solution-phase equilibrium H₂PO₄⁻ + [La(H₂PO₄)(H₂O)₈]²⁺ ⇌ [La(H₂PO₄)₂(H₂O)₇]⁺ + H₂O (solvent: water), ligand, in any protonation state: phosphate; PBE0-D3(BJ)/SMD//B3LYP-D4 with no outer waters (remark: the same calculation in ωB97M-V/SMD missed its lab check; the method's mean absolute error on like measurements is 10.0 log units); base-10 logarithm of the binding constant K at 25 °C 6.2
aqueous-phase conversion of [Fe(H₂O)₆]³⁺ to [Fe(C₄H₅NO₄)(H₂O)₃]⁺ by uptake of C₄H₅NO₄²⁻ and loss of 3 H₂O, ligand, in any protonation state: iminodiacetate; r2SCAN-D4/SMD//B3LYP-D4 with 12 explicit outer waters (remark: the same calculation in ωB97M-V/SMD missed its lab check; the method's mean absolute error on like measurements is 2.9 log units; a structure keeps a stray imaginary mode); base-10 logarithm of the binding constant K at 25 °C 20.1
aqueous complexation [Ag(SO₄)(H₂O)₃]⁻ + SO₄²⁻ = [Ag(SO₄)₂(H₂O)]³⁻ + 2 H₂O, ligand, in any protonation state: sulfate; PBE0-D3(BJ)/SMD//B3LYP-D4 with 12 explicit outer waters (remark: the same calculation in ωB97M-V/SMD missed its lab check; the method's mean absolute error on like measurements is 3.3 log units); base-10 logarithm of the binding constant K at 25 °C -0.9
the aqueous equilibrium [Ti(H2O)6]³⁺ + C2H3O2⁻ ⇌ [Ti(C2H3O2)(H2O)5]²⁺ + H2O, ligand, in any protonation state: acetate; ωB97M-V/SMD//B3LYP-D4 with 12 explicit outer waters (remark: this method missed its lab check; the method's mean absolute error on like measurements is 2.5 log units); base-10 logarithm of the binding constant K at 25 °C 4.3; standard reaction Gibbs energy at 25 °C -24.7 kJ mol⁻¹